First-principles data

At the r2SCAN+rVV10 on rev-vdW-DF2 geometries level, an ordered monolayer of the phosphonic acid C11H26NO3P (R-PO(OH)2 → RPO3H* + H*, R = 11-aminoundecyl, H* on a surface anion) on bare w-ZnO(10$\bar{1}$0) (grafting density 2.98 molecules/nm², 1 per simulation cell) (remark: not checked against measurements) shows a reaction energy per molecule relative to the uncoated surface and gas-phase molecules (negative = favorable) of -4.34 eV. According to r2SCAN+rVV10 on rev-vdW-DF2 geometries, an ordered monolayer of the alkene C12H7F17 (Si-H* + R-CH=CH2 → Si-CH2CH2R*, R = 1H,1H,2H,2H-perfluorodecyl) on H-passivated Si(110) surface with one H per top-layer Si (grafting density 2.39 molecules/nm², 1 per simulation cell) (remark: not checked against measurements) has a reaction energy per molecule relative to the uncoated surface and gas-phase molecules (negative = favorable) of -2.23 eV. According to optB88-vdW on rev-vdW-DF2 geometries, an ordered monolayer of the carboxylic acid C5H10O2 (R-COOH → RCOO* + ½ H2, R = butyl) on bare Pt(111) surface (grafting density 4.28 molecules/nm², 2 per simulation cell) (remark: not checked against measurements) has a reaction energy per molecule relative to the uncoated surface and gas-phase molecules (negative = favorable) of -0.84 eV. At the rev-vdW-DF2 level, an ordered monolayer of the thiol C11H24OS (R-SH → RS* + H*, R = 11-hydroxyundecyl, H* on a surface anion) on pristine (10$\bar{1}$0) face of AlN (grafting density 3.24 molecules/nm², 1 per simulation cell) (remark: not checked against measurements) shows a reaction energy per molecule relative to the uncoated surface and gas-phase molecules (negative = favorable) of -3.89 eV and an area-normalized reaction energy with respect to the uncoated substrate and the vapor (negative values favorable) of -12.6 eV/nm². According to rev-vdW-DF2, an ordered monolayer of the carboxylic acid C12H24O2 (R-COOH → RCOO* + ½ H2, R = undecyl) on bare Ta(110) surface (grafting density 4.35 molecules/nm², 1 per simulation cell) (remark: not checked against measurements; a carboxylate has bent over, and binds through its carbon too) has a reaction energy per molecule relative to the uncoated surface and gas-phase molecules (negative = favorable) of -4.15 eV and an area-normalized reaction energy with respect to the uncoated substrate and the vapor (negative values favorable) of -18.0 eV/nm². According to rev-vdW-DF2, an ordered monolayer of the phosphonic acid C4H11O3P (R-PO(OH)2 → RPO3H* + ½ H2, R = butyl) on bare Cu(110) surface (grafting density 3.19 molecules/nm², 2 per simulation cell) (remark: not checked against measurements; a thicker slab binds a little more weakly) has a reaction energy per molecule relative to the uncoated surface and gas-phase molecules (negative = favorable) of -2.12 eV and an area-normalized reaction energy with respect to the uncoated substrate and the vapor (negative values favorable) of -6.8 eV/nm². According to optB88-vdW on rev-vdW-DF2 geometries, an ordered monolayer of the phosphonic acid C11H25O3P (R-PO(OH)2 → RPO3H* + ½ H2, R = undecyl) on bare Ir(111) surface (grafting density 3.93 molecules/nm², 1 per simulation cell) (remark: not checked against measurements; a thicker slab probably binds a little more strongly) has a reaction energy per molecule relative to the uncoated surface and gas-phase molecules (negative = favorable) of -2.59 eV. At the optB88-vdW on rev-vdW-DF2 geometries level, an ordered monolayer of the carboxylic acid C3H6O2 (R-COOH → RCOO* + ½ H2, R = ethyl) on pristine (110) face of NiAl (grafting density 4.33 molecules/nm², 1 per simulation cell) (remark: not checked against measurements) shows a reaction energy per molecule relative to the uncoated surface and gas-phase molecules (negative = favorable) of -1.85 eV. At the BEEF-vdW on rev-vdW-DF2 geometries level, an ordered monolayer of the thiol C12H10S (R-SH → RS* + H*, R = biphenyl-4-yl, H* on a surface anion) on pristine (10$\bar{1}$0) face of GaN (grafting density 3.04 molecules/nm², 1 per simulation cell) (remark: not checked against measurements) shows a reaction energy per molecule relative to the uncoated surface and gas-phase molecules (negative = favorable) of -3.04 eV.